Relaxed structures from a DFT study of these cases:
- the sublimation In2(C5H9O2)2(C4H9)4(s) → In2(C5H9O2)2(C4H9)4(g) (C5H9O2 has SMILES [O-]CC1CCCO1, C4H9 has SMILES [CH2-]C(C)C); molecular crystal, hypothetical packing copied from the Al analogue
- the sublimation 1/2 In2(C5H9O2)2(C4H9)4(s) → InC13H27O2(g) (C5H9O2 has SMILES [O-]CC1CCCO1, C4H9 has SMILES [CH2-]C(C)C); molecular crystal, hypothetical packing copied from the Al analogue
- gaseous In2(C5H9O2)2(C4H9)4 in the saturated vapor over solid In2(C5H9O2)2(C4H9)4 (C5H9O2 has SMILES [O-]CC1CCCO1, C4H9 has SMILES [CH2-]C(C)C); molecular crystal, hypothetical packing copied from the Al analogue
- gaseous InC13H27O2 in the saturated vapor over solid In2(C5H9O2)2(C4H9)4 (C5H9O2 has SMILES [O-]CC1CCCO1, C4H9 has SMILES [CH2-]C(C)C); molecular crystal, hypothetical packing copied from the Al analogue
- gaseous In2(C5H9O2)2(C4H9)4 (C5H9O2 has SMILES [O-]CC1CCCO1, C4H9 has SMILES [CH2-]C(C)C); hypothetical packing copied from the Al analogue
- gaseous InC13H27O2, the monomer of In2(C5H9O2)2(C4H9)4 (C5H9O2 has SMILES [O-]CC1CCCO1, C4H9 has SMILES [CH2-]C(C)C); hypothetical packing copied from the Al analogue

They can include metastable forms, forms that only their symmetry keeps from distorting, and reference structures, such as a clean host or a free molecule. Many lattices were held, and may come from another functional.

The crystal (In2(C5H9O2)2(C4H9)4), relaxed in rev-vdW-DF2 with the lattice free:
{"group": "P-1", "cell": {"a": 9.221, "b": 9.751, "c": 10.211, "alpha": 84.43, "beta": 67.9, "gamma": 62.51}, "sites": [["C", "2i", 0.0689, 0.2166, 0.1008], ["C", "2i", 0.0793, 0.316, 0.201], ["C", "2i", 0.0893, 0.5283, 0.7504], ["C", "2i", 0.1125, 0.231, 0.3289], ["C", "2i", 0.2152, 0.6002, 0.2799], ["C", "2i", 0.2197, 0.6833, 0.1458], ["C", "2i", 0.2444, 0.0333, 0.6752], ["C", "2i", 0.3396, 0.7755, 0.2613], ["C", "2i", 0.3516, 0.62, 0.3172], ["C", "2i", 0.395, 0.8333, 0.8213], ["C", "2i", 0.4178, 0.8991, 0.6764], ["C", "2i", 0.4836, 0.2327, 0.8348], ["C", "2i", 0.4928, 0.772, 0.5579], ["H", "2i", 0.0057, 0.1998, 0.3893], ["H", "2i", 0.0339, 0.2852, 0.0148], ["H", "2i", 0.0381, 0.8149, 0.8413], ["H", "2i", 0.0828, 0.6603, 0.3635], ["H", "2i", 0.0865, 0.454, 0.6773], ["H", "2i", 0.1018, 0.7227, 0.1201], ["H", "2i", 0.1093, 0.4635, 0.842], ["H", "2i", 0.1168, 0.3042, 0.4019], ["H", "2i", 0.1394, 0.9972, 0.7065], ["H", "2i", 0.1916, 0.341, 0.1416], ["H", "2i", 0.1972, 0.1329, 0.75], ["H", "2i", 0.2057, 0.548, 0.6943], ["H", "2i", 0.2383, 0.1232, 0.2949], ["H", "2i", 0.2478, 0.4779, 0.2643], ["H", "2i", 0.2596, 0.0754, 0.569], ["H", "2i", 0.2714, 0.8701, 0.347], ["H", "2i", 0.3005, 0.7857, 0.8466], ["H", "2i", 0.3249, 0.6198, 0.4316], ["H", "2i", 0.3379, 0.6114, 0.0523], ["H", "2i", 0.3783, 0.3227, 0.4475], ["H", "2i", 0.3999, 0.2613, 0.7717], ["H", "2i", 0.4023, 0.7211, 0.5772], ["H", "2i", 0.4157, 0.3313, 0.9186], ["H", "2i", 0.4785, 0.2633, 0.1806], ["H", "2i", 0.485, 0.5245, 0.262], ["H", "2i", 0.4862, 0.055, 0.3462], ["H", "2i", 0.4891, 0.1817, 0.5468], ["In", "2i", 0.3076, 0.0024, 0.9947], ["O", "2i", 0.2278, 0.8203, 0.1778], ["O", "2i", 0.4912, 0.9094, 0.1062]]}

A free molecule (26 C, 54 H, 2 In and 4 O atoms), relaxed in rev-vdW-DF2:
86
pbc="F F F"
H 2.605 -4.984 -0.67
H 2.472 -4.293 0.968
H 3.983 -4.104 0.044
H 4.002 -2.501 -2.037
H 2.49 -1.69 -2.512
H 2.649 -3.454 -2.7
H 1.172 3.301 0.505
H 0.365 4.661 -0.322
H 2.112 4.385 -0.55
H -0.009 4.594 -2.834
H 0.523 3.18 -3.785
H 1.729 4.31 -3.121
H -2.605 4.984 0.67
H -2.472 4.293 -0.968
H -3.983 4.104 -0.044
H -4.002 2.501 2.037
H -2.49 1.69 2.512
H -2.649 3.454 2.7
H -1.172 -3.301 -0.505
H -0.365 -4.661 0.322
H -2.112 -4.385 0.55
H 0.009 -4.594 2.834
H -0.523 -3.18 3.785
H -1.729 -4.31 3.121
H 4.824 1.272 1.909
H 3.964 -0.161 2.565
H -4.824 -1.272 -1.909
H -3.964 0.161 -2.565
H -0.245 0.768 3.213
H 0.986 -0.449 2.764
H 0.245 -0.768 -3.213
H -0.986 0.449 -2.764
H 4.148 2.638 3.833
H 4.498 1.078 4.629
H -4.148 -2.638 -3.833
H -4.498 -1.078 -4.629
H 2.146 0.433 4.594
H 1.992 2.181 4.898
H -2.146 -0.433 -4.594
H -1.992 -2.181 -4.898
H 1.307 2.601 2.635
H -1.307 -2.601 -2.635
H 1.263 -2.872 -0.698
H -0.132 2.502 -1.475
H -1.263 2.872 0.698
H 0.132 -2.502 1.475
H 3.809 -1.461 0.292
H 2.404 -1.816 1.316
H 2.933 2.318 -1.684
H 1.86 1.393 -2.746
H -3.809 1.461 -0.292
H -2.404 1.816 -1.316
H -2.933 -2.318 1.684
H -1.86 -1.393 2.746
O 2.771 1.399 1.819
O -2.771 -1.399 -1.819
O 0.182 0.66 1.177
O -0.182 -0.66 -1.177
C 2.882 -4.122 -0.04
C 2.902 -2.603 -2.048
C 1.137 3.882 -0.429
C 0.766 3.812 -2.915
C -2.882 4.122 0.04
C -2.902 2.603 2.048
C -1.137 -3.882 0.429
C -0.766 -3.812 2.915
C 3.96 0.944 2.504
C -3.96 -0.944 -2.504
C 0.6 0.568 2.519
C -0.6 -0.568 -2.519
C 3.861 1.576 3.884
C -3.861 -1.576 -3.884
C 2.36 1.434 4.182
C -2.36 -1.434 -4.182
C 1.7 1.582 2.803
C -1.7 -1.582 -2.803
C 2.363 -2.803 -0.628
C 0.857 2.977 -1.631
C -2.363 2.803 0.628
C -0.857 -2.977 1.631
C 2.715 -1.615 0.275
C 1.923 1.879 -1.756
C -2.715 1.615 -0.275
C -1.923 -1.879 1.756
In 1.725 0.238 -0.332
In -1.725 -0.238 0.332

A free molecule (13 C, 27 H, 1 In and 2 O atoms), relaxed in rev-vdW-DF2:
43
pbc="F F F"
H 3.693 2.017 -3.643
H 3.084 0.346 -3.764
H 4.296 0.763 -2.528
H 3.573 2.228 -0.48
H 1.922 2.893 -0.436
H 3.075 3.46 -1.666
H -2.681 0.386 1.24
H -3.648 1.24 2.471
H -2.369 0.112 2.984
H -2.69 3.196 3.731
H -0.967 3.626 3.563
H -1.432 2.125 4.4
H -2.682 -1.179 -2.039
H -0.914 -1.266 -2.269
H 1.203 -2.962 1.038
H 1.163 -2.72 -0.742
H -0.737 -4.456 0.945
H 0.15 -4.957 -0.522
H -1.231 -3.545 -1.949
H -2.444 -4.071 -0.756
H -2.434 -1.919 0.317
H 1.415 1.828 -2.635
H -1.891 2.709 1.417
H 2.707 -0.197 -0.71
H 1.544 -0.592 -1.995
H 0.084 0.763 2.76
H 0.538 2.321 2.056
O -1.617 0.275 -1.024
O -0.374 -1.812 0.37
C 3.4 1.13 -3.058
C 2.735 2.573 -1.11
C -2.639 0.87 2.228
C -1.681 2.788 3.554
C -1.711 -1.028 -1.519
C 0.549 -2.911 0.156
C -0.36 -4.115 -0.032
C -1.499 -3.524 -0.879
C -1.615 -2.071 -0.404
C 2.284 1.456 -2.057
C -1.618 2.011 2.231
C 1.853 0.199 -1.29
C -0.193 1.498 1.982
In 0.159 0.514 0.066

A free molecule (13 C, 27 H, 1 In and 2 O atoms), relaxed in rev-vdW-DF2:
43
pbc="F F F"
H 3.569 2.413 1.335
H 3.246 1.573 -0.202
H 2.392 1.079 1.285
H 0.625 2.662 2.323
H 0.235 4.198 1.508
H 1.805 3.994 2.328
H -3.229 0.618 2.922
H -4.184 -0.826 2.503
H -3.319 0.057 1.224
H -2.132 -2.061 0.517
H -2.955 -3.001 1.788
H -1.175 -3.01 1.696
H -2.147 -0.771 -2.944
H -0.815 0.405 -2.76
H 2.654 -1.276 -0.795
H 2.1 -0.076 -2.011
H 1.992 -3.143 -2.245
H 2.664 -2 -3.442
H 0.445 -1.129 -3.981
H 0.073 -2.854 -3.739
H -0.905 -2.429 -1.58
H 2.103 3.797 -0.12
H -2.043 -1.516 3.536
H 1.018 2 -1.451
H -0.207 3.049 -0.723
H 0.159 -0.996 2.454
H -0.663 0.46 3.043
O -1.945 -0.002 -1.034
O 0.604 -1.146 -0.993
C 2.78 1.95 0.723
C 1.047 3.482 1.715
C -3.258 -0.274 2.275
C -2.071 -2.38 1.571
C -1.365 -0.418 -2.237
C 1.923 -1.085 -1.593
C 1.877 -2.14 -2.686
C 0.459 -1.952 -3.245
C -0.379 -1.567 -2.023
C 1.651 2.938 0.418
C -2.022 -1.154 2.487
C 0.583 2.317 -0.487
C -0.727 -0.355 2.303
In -0.463 0.567 0.336
